At the transition-state theory on optB88-vdW//r2SCAN+rVV10 (no better than guessing on published processes) level, the initial uptake of tricarbonyl(1,3-cyclohexadiene)ruthenium after the inhibitor bis(dimethylamino)dimethylsilane (100 Pa; a full layer wherever it stays) on bare Ru(0001) versus methylated amorphous SiO2 (a model of SiOCH), with 2.8 Si-CH3 and 1.4 OH per nm² (gas-phase precursor at a pressure of 10 Pa) (remark: r2SCAN+rVV10 missed its lab check on sticking probabilities; first steps on ideal surfaces, not a film's selectivity; one patch of a glass that a learned potential made; the slab may have a lower form; this approach missed its lab check on selectivity; uptake on Ru(0001) is rough; uptake on SiOCH may be too high) shows a log10 of the uptake rate on Ru(0001) over that on SiOCH (150 °C) of 9.0, a log10 of the uptake rate on Ru(0001) over that on SiOCH (250 °C) of 7.1 and a log10 of the uptake rate on Ru(0001) over that on SiOCH (350 °C) of 5.9.